cubic diamond (carbon), neutral interstitial hydrogen (H_i), 54-atom cell
functional: PBEsol
maximum host-atom displacement Δr_max: 0.356 Å